Computed values

hexagonal AlN (aluminum nitride) (space group P6₃/mmc), uniaxially strained by +1.5% along [112̄0] by GW (G0W0 from PBE) -> calculated energy gap 6.26 eV; vs expt.: unstrained AlN (wurtzite, P63mc): band gap 6.2 eV (298 K)